Computed values

* diamond cubic silicon (space group #227), Sb_{Si}-Zn_{Si} associate, charge 0, spin 1/2, about Cs symmetry, nucleus: Si with 1 Zn at 2.32 Å and 3 Si at 2.33 to 2.34 Å, 4.01 Å from the atom with the most spin: HSE06 (remark: probably depends on the cell's size) net spin within the atom's Voronoi cell 0.005 electrons, s-orbital spin population in the atom's PAW sphere -0.001 electrons, l = 1 component of the spin population in the atom's PAW sphere 0.001 electrons, atomic d spin population ρd (PAW sphere) 0.002 electrons
* 4H-silicon carbide, V_{C}, 4H polytype, charge -1, spin 1/2, on the quasi-cubic site of C, about Cs symmetry, nucleus: Si with 3 C at 1.88 to 1.93 Å, with the most spin, mean of 2 alike: HSE06 net spin within the atom's Voronoi cell 0.232 electrons, s-orbital spin population in the atom's PAW sphere 0.033 electrons, l = 1 component of the spin population in the atom's PAW sphere 0.083 electrons, atomic d spin population ρd (PAW sphere) 0.004 electrons
* β-silicon nitride (space group #176), Si_{N}-V_{N} associate, charge +1, spin 1/2, on the N site with 3 Si at a mean 1.73 Å and the N site with 3 Si at a mean 1.74 Å, about C1 symmetry, nucleus: Si with 4 N at 1.72 to 1.74 Å, 5.93 Å from the atom with the most spin: r2SCAN on HSE06 geometries net spin within the atom's Voronoi cell 0.010 electrons
* quartz (silica) (space group #154), Fe_{i}, charge +1, spin 3/2, about C2 symmetry, nucleus: Si with 4 O at 1.60 to 1.65 Å, 3.25 Å from the atom with the most spin, mean of 2 alike: HSE06 net spin within the atom's Voronoi cell 0.001 electrons
* monoclinic hafnium oxide (space group #14), Nb_{Hf}, charge -1, spin 1, about C1 symmetry, nucleus: Hf with 7 O at 2.04 to 2.27 Å, 3.41 Å from the atom with the most spin, mean of 2 alike: DD-PBE0 on HSE06 geometries net spin within the atom's Voronoi cell 0.008 electrons